Formula	System	Functional	Mean length of the stretching bonds [Å]
α-cristobalite SiO2(101) with 4.9 single silanols per nm²	band of the Si-O stretch of OH bonded to Si (mixed with the motion of the slab's own bonds; the higher in wavenumber of 2 such; 3 modes per cell) at the reacting site before the step O-Hf(C5H5)2Cl* + H2O → O-Hf(C5H5)2(OH)* + HCl (earlier: HfCp2Cl2 binds at O-H and loses Cl as HCl), 1.6 nm² cell	DFT-PBEsol	1.631